{"compound": "NiAs-type aluminium phosphide", "system": "(10-10)-oriented surface, 9.3 Å film", "method": "MGGAC", "E_vac − EF [eV]": 6.27}
{"compound": "CaCu2Si", "space_group": "R-3m, #166", "system": "(10-10)-oriented surface, 7.1 Å film", "method": "LDA", "E_vac − EF [eV]": 4.07}